{"compound": "HfNi4S4", "space_group": "I-42m", "method": "GGA-PBEsol", "energy of formation [eV per atom]": -0.55}
{"compound": "calcium tin iodide (CaSnI4)", "space_group": "C2/m", "method": "rev-vdW-DF2", "energy of formation [eV per atom]": -1.40}
{"compound": "gadolinium chromium oxide (Gd2CrO6)", "space_group": "I-42m", "method": "GGA-PBEsol", "energy of formation [eV per atom]": -2.85}
{"compound": "calcium chromium oxide (CaCr2O5)", "space_group": "P21/m", "method": "GGA-PBEsol", "remark": "not the ground state", "energy of formation [eV per atom]": -2.20}
{"compound": "barium platinum palladium antimonide (Ba2Pt2Pd2Sb3)", "space_group": "I-4m2", "method": "GGA-PBEsol", "energy of formation [eV per atom]": -0.74}
{"compound": "ZrMoN2", "space_group": "P3m1", "method": "PET-OMat-S (machine-learned potential)", "energy of formation [eV per atom]": -0.98}
{"compound": "cadmium vanadium sulfide (CdV2S6)", "space_group": "C2/m", "method": "r2SCAN+D3(BJ)", "remark": "doubtful: it includes the strain energy of another functional's geometry", "energy of formation [eV per atom]": -0.74}
{"compound": "Ca3Sc3Si2TaO14", "space_group": "P321", "method": "TM", "remark": "doubtful: it includes the strain energy of another functional's geometry", "energy of formation [eV per atom]": -3.23}
{"compound": "Sc2FeIn intermetallic", "space_group": "P4/mmm", "method": "OFR2", "energy of formation [eV per atom]": -0.33}
{"compound": "VAg3 intermetallic", "space_group": "I4/mmm", "method": "MACE-MPA-0 (machine-learned potential)", "remark": "not the ground state", "energy of formation [eV per atom]": 0.35}
{"compound": "ZrPt2In intermetallic", "space_group": "P42/mmc", "method": "PET-OMAD-S (machine-learned potential)", "energy of formation [eV per atom]": -0.72}
{"compound": "rubidium copper carbide (RbCuC2)", "space_group": "P42/mmc", "method": "DFT-LDA", "energy of formation [eV per atom]": 0.42}
{"compound": "VFe3", "space_group": "Pm-3m", "method": "MACE-MPA-0 (machine-learned potential)", "energy of formation [eV per atom]": -0.05}
{"compound": "titanium platinum nickel silicide (Ti3Pt2NiSi3)", "space_group": "Imm2", "method": "DFT-LDA", "remark": "doubtful: it includes the strain energy of another functional's geometry", "energy of formation [eV per atom]": -0.91}
{"compound": "Ca2Au2Cu3", "space_group": "C2/m", "method": "r2SCAN meta-GGA", "energy of formation [eV per atom]": -0.38}
{"compound": "copper monosulfide", "space_group": "P63mc", "method": "WC", "remark": "doubtful: it includes the strain energy of another functional's geometry", "energy of formation [eV per atom]": -0.20, "observed": "CuS (P63/mmc): formation enthalpy = -53.1 kJ/mol, or -0.275 eV/atom (298 K)"}
{"compound": "Ca2PdRh3Ge2P2", "space_group": "C2", "method": "PET-OMat-S (machine-learned potential)", "energy of formation [eV per atom]": -0.86}
{"compound": "Ta2V2CrRh intermetallic", "space_group": "Cm", "method": "HSE06 hybrid DFT", "remark": "doubtful: it includes the strain energy of another functional's geometry", "energy of formation [eV per atom]": -0.09}
{"compound": "chalcopyrite lithium indium selenide", "space_group": "I-42d", "method": "PET-MAD-S 1.6+D3(BJ) (machine-learned potential)", "energy of formation [eV per atom]": -1.05}
{"compound": "strontium platinum phosphide (SrPtP6)", "space_group": "C2/m", "method": "PET-OMat-S (machine-learned potential)", "energy of formation [eV per atom]": -0.47}
{"compound": "Ta2VS2Se4", "space_group": "P3m1", "method": "r2SCAN+rVV10", "energy of formation [eV per atom]": -0.94}
{"compound": "strontium cobalt bismuth oxide (Sr3CoBi2O9)", "space_group": "P-3m1", "method": "HSE06 hybrid DFT", "remark": "doubtful", "energy of formation [eV per atom]": -1.74}
{"compound": "Be4Hg3S6Se", "space_group": "R3m", "method": "SCAN", "remark": "doubtful: it includes the strain energy of another functional's geometry", "energy of formation [eV per atom]": -0.63}
{"compound": "nickel copper sulfide (NiCu4S5)", "space_group": "I-4", "method": "HSE06 hybrid DFT", "remark": "doubtful: it includes the strain energy of another functional's geometry", "energy of formation [eV per atom]": -0.11}